Calculated properties

H-terminated Ge(100)-(2×1) (one H per dimer atom), Si atom (in SiH3; bonded to 3 H, and to Ge of the surface) of the adsorbed product of the step Ge-H* + SiH3(NiPr2) → Ge-SiH3* + HNiPr2, surface coverage 0.78 nm⁻² / HSE06 ΔSCF on r2SCAN+rVV10 geometries (remark: not checked against measurements; the product may have lower forms) / Si 2p3/2 binding energy shift relative to Si bonded to 3 H and N in gas-phase SiH3(NiPr2) -1.68 eV
GaAs(110), with one OH on each top Ga and one H on each top As, reaction O-H* + InMe3 → O-InMe2* + CH4 (first ligand exchange), 1.35 nm² cell / transition-state theory on RPBE//r2SCAN+rVV10 (remark: r2SCAN+rVV10 missed its lab check on barriers) / common logarithm of the barrier-crossing frequency per free site, in s⁻¹, from the gas at 1 Torr and 100 °C -10.5 / common logarithm of the barrier-crossing frequency per free site, in s⁻¹, from the gas at 1 Torr and 200 °C -8.6 / common logarithm of the barrier-crossing frequency per free site, in s⁻¹, from the gas at 1 Torr and 300 °C -7.3 / common logarithm of the barrier-crossing frequency per free site, in s⁻¹, from the gas at 1 Torr and 400 °C -6.4
gaseous SiH3(OH), name: silanol / binary-encounter-Bethe (BEB) theory on G0W0 levels//ωB97X-D3(BJ) (remark: not checked against measurements) / total electron impact ionisation cross-section at 100 eV 5.96 Å² / total electron impact ionisation cross-section at 200 eV 4.75 Å² / total electron impact ionisation cross-section at 500 eV 2.79 Å² / total electron impact ionisation cross-section at 1000 eV 1.69 Å²
baddeleyite-type HfO2, tantalum-on-hafnium substitution complexed with a barium-on-hafnium substitution (Ta_Hf–Ba_Hf), global-minimum configuration found for each charge state / DD-r2SCAN (remark: the supercell may bias an open shell's anisotropy; not checked against measurements) / slope of defect formation energy vs. (001) biaxial tensile strain, charge state -2, Fermi level at VBM -414 meV/% / slope of defect formation energy vs. tensile strain, uniaxial stress along [100], charge -2, Fermi level at the valence band edge -200 meV/%
bare Rh(111), C atom (bonded to N and 3 C) of intact adsorbed tBuNH2, coverage 1.01 per nm² / r2SCAN on r2SCAN+rVV10 geometries (remark: the hole is probably overscreened in this small cell) / Bader charge on C in the core-hole state, including the charge of the hole -0.73 e / increase in the adsorbate's Bader electron population with the core hole (an overestimate of the charge transfer) 0.40
HF attack on a SiF3-OSi(OH)3 cluster representing SiO2 with Si–O bond rupture in aqueous medium, extra explicit waters: 2, etchant: 1 M, mechanism: associative, path: alternative to the lowest found / PBE0-D3(BJ)/SMD//B3LYP-D4 (remark: this method missed its lab check) / Gibbs energy of activation at 25 °C taken as the largest increase from the reactants or any preceding minimum 50.4 kJ mol⁻¹
added oxygen atom in amorphous NbN, most stable site in one supercell, with Nb atoms at 2.16, 2.20, 2.25 and 2.33 Å / r2SCAN (remark: a learned potential made the glass) / atoms-in-molecules (AIM) net charge on the O atom -1.29 e / approximate volume change per added O atom -0.2 Å^3 / largest single-atom displacement in the host matrix (species: Nb) 0.28 Å
the reaction Ir(CH2CHCH2)* + O* → Ir(CH2CHCH)* + OH* on Ir(100) / harmonic transition-state theory on RPBE//rev-vdW-DF2 / log10 of the forward reaction rate per site in s⁻¹ at unit coverages and 200 °C 5.4 / log10 of the forward reaction rate per site in s⁻¹ at unit coverages and 300 °C 6.7 / log10 of the forward reaction rate per site in s⁻¹ at unit coverages and 400 °C 7.6 / log10 of the backward rate constant in site⁻¹ s⁻¹ at 300 °C and unit coverages 4.2